{"formula": "splitting of chemisorbed SiH2Cl into adsorbed SiHCl and a hydrogen adatom on Si-terminated C54-type TiSi2(111)", "xc": "r2SCAN+rVV10//rev-vdW-DF2", "remark": "not checked against measurements", "ΔEr (each adsorbed species calculated separately) [eV]": -0.31}
{"formula": "clean W(110) surface", "case": "reaction MoOF4 → MoF4* + O* at a full inhibitor layer of bis(dimethylamino)dimethylsilane (bound by SiMe2(NMe2)2 → SiC4H12N* + C2H6N*; 1.3 per nm²), less one molecule per cell,, 1.48 nm² cell, gas at 10 Pa", "xc": "transition-state theory on r2SCAN+rVV10", "remark": "not checked against measurements; with estimated vibrations", "Arrhenius Ea of the reaction from the adsorbed state at 400 °C [eV]": 0.02, "log10 A (s⁻¹), reaction from the adsorbed state, 400 °C": 13.2, "log10 of the rate constant from the adsorbed state in s⁻¹ at 400 °C": 13.1, "log10 of the reverse rate constant in s⁻¹ at 400 °C": 5.9, "log10 of the fraction of impinging molecules that react at 400 °C": 0.0}
{"formula": "amorphous In-Ga-Zn oxide (In:Ga:Zn = 2:2:1)", "case": "O atom (bonded to 2 In and 2 Ga at 1.90 to 2.28 Å), defect-free, quenched sample 6", "xc": "r2SCAN", "remark": "such values missed their lab check; a learned potential made the glass", "nuclear quadrupole coupling constant C_Q of ¹⁷O [MHz]": 2.78, "asymmetry parameter of the nuclear quadrupole interaction": 0.76}
{"formula": "F-terminated m-ZrO2(-111) (18.0 F nm⁻²)", "case": "ligand transfer F* + SiHCl(CH3)2 → Cl* + SiHF(CH3)2, which hands Cl to a top Zr atom (originally bonded to 5 F and 3 O), 1.33 nm² cell", "xc": "HSE06-D3(BJ)//r2SCAN+rVV10", "remark": "not checked against measurements; the starting site has a lower form; the surface is metastable, as it has a lower form", "reactant adsorption energy before reaction (negative means binding) [eV]": -0.78, "ΔE from separated reactants to adsorbed products, prior to desorption [eV]": 0.26}
{"formula": "formation of adsorbed atomic Al and adsorbed N(CH3)3 from Al(N(CH3)3)* on Ir(111)", "xc": "harmonic transition-state theory on r2SCAN+rVV10//rev-vdW-DF2", "remark": "the same calculation in rev-vdW-DF2 missed its lab check on barriers", "log10 of the rate constant of the forward reaction in s⁻¹ at 200 °C": -2.4, "log10 of the rate constant of the forward reaction in s⁻¹ at 300 °C": 0.3, "log10 of the rate constant of the forward reaction in s⁻¹ at 400 °C": 2.3, "log10 of the backward rate constant in site⁻¹ s⁻¹ at 300 °C and unit coverages": 5.1}
{"formula": "amorphous In-Ga-O with In:Ga = 1:5", "case": "O atom (bonded to 2 In and 2 Ga; 2.78 Å from the defect) at an O vacancy (charge +2; the missing O was bonded to 1 In and 2 Ga; nearest metals Ga at 2.0 Å, In at 2.4 Å, Ga at 2.5 Å, Ga at 3.4 Å and Ga at 3.7 Å)", "xc": "r2SCAN", "remark": "not checked against measurements; a learned potential made the glass; the structure isn't a minimum in HSE06; includes a lasting rearrangement of the glass; without the cell's charged background, about 0.2 eV higher per unit of positive charge; with the core hole its sign may differ", "O 1s binding energy shift without final-state effects, relative to the O average in the defect-free film [eV]": 0.61, "initial-state contribution to the O 1s binding energy shift, referenced to the same atom with no defect present [eV]": 0.27}
{"formula": "amorphous SiO2 with 4.1 OH per nm²", "case": "reaction [C4H9O3P]H* + MoO2Cl2 → [C4H9O3P]MoO2Cl* + HCl at a full inhibitor layer of butylphosphonic acid (bound by BuPO3H2 + OH* → PC4H10O3* + H2O; 3.4 per nm²), less one molecule per cell,, 1.45 nm² cell, gas at 10 Pa", "xc": "transition-state theory on ωB97M-V//r2SCAN+rVV10", "remark": "not checked against measurements; one patch of a glass that a learned potential made; the slab has a lower form; with estimated vibrations", "log10 of the fraction of impinging molecules that react at 400 °C": -0.2}
{"formula": "wurtzite AlN alloyed with Lu at 33.3% of the cation sites", "case": "stress-free, one quasi-random Al32Lu16N48 cell", "xc": "r2SCAN+rVV10", "ε⊥(0) relative to c at fixed strain": 9.28, "ε33^S (static)": 12.13}
{"formula": "amorphous In-Zn-O with In:Zn = 1:1", "case": "Zn atom (neighbours O at 2.04, 2.06, 2.17 and 2.21 Å; H at 1.65 Å; nearest metal Zn at 2.96 Å; 1.65 Å from the defect) at interstitial H (charge -1; as H on metal; nearest metals Zn at 1.7 Å, Zn at 1.8 Å, In at 2.8 Å, Zn at 2.9 Å and Zn at 3.1 Å)", "xc": "r2SCAN", "remark": "not checked against measurements; a learned potential made the glass; usually not the lowest form at this charge; without the cell's charged background, about 0.2 eV higher per unit of positive charge; with the core hole its sign may differ", "Zn 1s binding energy shift without final-state effects, relative to the Zn average in the defect-free film [eV]": 0.25, "initial-state contribution to the Zn 1s binding energy shift, referenced to the same atom with no defect present [eV]": -0.60}
{"formula": "Ca2Pt2Cd", "sg": "Immm, no. 71", "case": "r2SCAN structure, axes a < b < c", "xc": "r2SCAN", "Sharvin conductance per unit area through the (001) plane [×10¹⁵ S/m²]": 0.362, "Sharvin conductance per unit area through the (100) plane [×10¹⁵ S/m²]": 0.570, "Sharvin conductance per unit area through the (010) plane [×10¹⁵ S/m²]": 0.538, "Sharvin conductance per unit area through the (110) plane [×10¹⁵ S/m²]": 0.574, "Sharvin conductance per unit area through the (101) plane [×10¹⁵ S/m²]": 0.566, "Sharvin conductance per unit area through the (011) plane [×10¹⁵ S/m²]": 0.501}
{"formula": "amorphous InGaZnO4", "case": "O atom (bonded to 1 In, 1 Ga and 1 Zn; 3.98 Å from the defect) at interstitial H (charge -1; as H on metal; nearest metals Zn at 1.7 Å, Zn at 1.7 Å, Ga at 2.2 Å, In at 2.8 Å and In at 3.0 Å)", "xc": "r2SCAN", "remark": "not checked against measurements; a learned potential made the glass; usually not the lowest form at this charge; without the cell's charged background, about 0.2 eV higher per unit of positive charge; with the core hole its sign may differ", "O 1s binding energy shift without final-state effects, relative to the O average in the defect-free film [eV]": -0.27, "initial-state contribution to the O 1s binding energy shift, referenced to the same atom with no defect present [eV]": -0.05}
{"formula": "a-InGaZnO (In:Ga:Zn = 5:1:6)", "case": "In atom (bonded to 5 O; to 6 O without the defect; 3.45 Å from the defect) at an O vacancy holding one H (charge +1; as H on metal; the missing O was bonded to 1 In, 1 Ga and 1 Zn; nearest metals Zn at 1.8 Å, Ga at 2.0 Å, In at 2.7 Å, Zn at 3.3 Å and Zn at 3.4 Å)", "xc": "HSE06 on r2SCAN geometries", "remark": "such values missed their lab check, which had only other elements; a learned potential made the glass", "¹¹⁵In quadrupolar coupling constant C_Q [MHz]": -222}
{"formula": "reaction Ru(chd)* → Ru* + chd* on Ru/Si-terminated CsCl-type RuSi(110)", "case": "chd: 1,3-cyclohexadiene", "xc": "harmonic transition-state theory on optB88-vdW//rev-vdW-DF2", "remark": "the same calculation in rev-vdW-DF2 missed its lab check on barriers; only an estimate, as no saddle converged", "log10 of the rate constant of the forward reaction in s⁻¹ at 200 °C": -7.7, "log10 of the rate constant of the forward reaction in s⁻¹ at 300 °C": -4.2, "log10 of the rate constant of the forward reaction in s⁻¹ at 400 °C": -1.7, "log10 of the backward rate constant in site⁻¹ s⁻¹ at 300 °C and unit coverages": 6.0}
{"formula": "amorphous ZrSiO4", "case": "reaction Si-O + H2O → Si-OH + H-O of one molecule with one Si-O bond, at one 1.67 Å bond picked as typical, with the attacked Si bonded to 4 O, and the leaving O to 1 Si and 2 Zr at angles of 126° and 129° to the bond", "xc": "transition-state theory on r2SCAN+rVV10", "remark": "not checked against measurements; a learned potential made the glass; other bonds change too; may be several orders of magnitude too high; the search is unsure in glasses with a metal; includes the molecule's move from another atom, where it may react more easily; the attacked bond doesn't fully break; no tunnelling or back reaction", "common logarithm of the rate constant in s⁻¹ at T = 25 °C, given a molecule neighboring the bond": -23.5}
{"formula": "the gas-phase dissociation HfMeCl⁻ → HfMe⁻ + Cl", "xc": "ωB97M-V//ωB97X-D3(BJ)", "remark": "not checked against measurements", "energy change on dissociation at 0 K [eV]": 6.00}
{"formula": "5-layer stack of GaS in AbbA BccB CaaC AbbA BccB stacking", "case": "sites lettered from the bottom, anions in capitals", "xc": "rev-vdW-DF2 with spin-orbit coupling", "remark": "not checked against measurements", "EC(Γ) − E_vac,top [eV]": -4.222, "share of the CBM partial charge density in layer 1 from the bottom [%]": 18, "share of the CBM partial charge density in layer 2 from the bottom [%]": 28, "share of the CBM partial charge density in layer 3 from the bottom [%]": 26, "share of the CBM partial charge density in layer 4 from the bottom [%]": 18, "share of the CBM partial charge density in layer 5 from the bottom [%]": 9}
{"formula": "the gas-phase ligand exchange ScCl3 + SiH3N(CH3)2 → Sc(N(CH3)2)Cl2 + SiH3Cl", "xc": "CCSD(T)//ωB97X-D3(BJ)", "remark": "not checked against measurements", "ΔH_rxn at 298 K [kJ/mol]": 39.0}
{"formula": "gas-phase dissociation AlCpCl2⁻ (rearranged) → AlCl2 + Cp⁻", "xc": "ωB97M-V//ωB97X-D3(BJ)", "remark": "not checked against measurements", "energy change on dissociation at 0 K [eV]": 2.32}
{"formula": "CHNH_ad → CNH_ad + H_ad on δ-Ni2Si (100) (Ni-terminated, axes b < a < c)", "xc": "r2SCAN+rVV10//rev-vdW-DF2", "remark": "the same calculation in rev-vdW-DF2 missed its lab check", "forward barrier Ea,fwd, referenced to the adsorbed reactant [eV]": 1.05}
{"formula": "gaseous InMeEt", "case": "name: ethyl(methyl)indium", "xc": "ωB97X-D3(BJ)", "charge on the In atom from Hirshfeld population analysis (HPA) [e]": 0.39, "net Hirshfeld charge on the Me ligand [e]": -0.20, "Hirshfeld fragment charge of C2H5 [e]": -0.18, "In Hirshfeld spin population": 0.69, "Hirshfeld spin on the Me ligand": 0.14, "Hirshfeld spin population on the ethyl ligand": 0.17}
{"formula": "HfRhSn", "sg": "P-62c, no. 190", "case": "r2SCAN structure", "xc": "PBEsol + Boltzmann transport with a constant mean free path", "remark": "not checked against measurements", "transverse orbital magnetoresistance Δρ/ρ at Bλ = 100 T nm (averaged over three axes) [%]": 1.2, "transverse orbital magnetoresistance Δρ/ρ at Bλ = 1000 T nm (averaged over three axes) [%]": 49, "relative resistivity change from orbital motion in a longitudinal magnetic field, averaged over three axes at Bℓ = 100 T nm [%]": 0.70, "relative resistivity change from orbital motion in a longitudinal magnetic field, averaged over three axes at Bℓ = 1000 T nm [%]": 29}
{"formula": "TiO2(110) (rutile, initially clean) + 7.8 HBr(ads) per nm²", "case": "reaction HBr(g) → HBr(surface, split or whole), 1.15 nm² cell", "xc": "r2SCAN+rVV10", "remark": "not checked against measurements; sensitive to the slab's thickness", "average ΔE of reaction over the coverage range from zero to the present coverage [eV]": -0.80, "average reaction energy from 5.2 per nm² to this coverage [eV]": -0.42}
{"formula": "the gas-phase dissociation Zn(NHtBu)2 → Zn(NHtBu) + NHtBu", "xc": "r2SCAN-D4//ωB97X-D3(BJ)", "remark": "not checked against measurements", "bond dissociation energy at 0 K [eV]": 3.19}
{"formula": "H3O⁺-assisted hydrolytic Si–C bond rupture in aqueous medium (Si(CH2SiH3)(OH)2-CH2SiH3 cluster for SiC or SiCO)", "case": "3 further explicit waters, etchant at 1 mol/L, direct path with no adduct", "xc": "ωB97M-V/SMD//B3LYP-D4", "remark": "this method missed its lab check; probably too high, as the hydronium must stay beside the bond", "Gibbs free energy of association of the separated reactants into the reactant complex at 25 °C [kJ/mol]": 29.4, "free energy of TS1 (H transfer) relative to isolated reactants at 25 °C [kJ/mol]": 158.2, "G(intermediate) − G(separated reactants) with the bond still intact at 25 °C [kJ/mol]": 126.8, "ΔG of the product complex vs. separated reactants (25 °C) [kJ/mol]": -43.3}